Crystal & System & Method & Remark & Shortest bond length C-O [Å] & Longest bond length C-O [Å] & Bond length C-C [Å] & Height above the adsorbate-free surface's top heavy atom [Å] \\
\hline
OH-terminated amorphous Al₂O₃ (7.2 OH nm⁻²) & C atom (bonded to 2 O and C) of intact adsorbed EtCOOH, at a coverage of 0.90/nm² & r²SCAN+rVV10 & one small patch, and a learned potential made the glass; the surface is metastable, as it has a lower form & 1.24 & 1.29 & 1.50 & 1.0 \\
Ru(0001) with one hcp-bound O atom per four top-layer Ru atoms (2×2 periodicity) & C atom (bonded to 2 O and C) of intact adsorbed tBuCOOH, at a coverage of 0.99/nm² & r²SCAN+rVV10 & - & 1.24 & 1.31 & 1.51 & 2.0 \\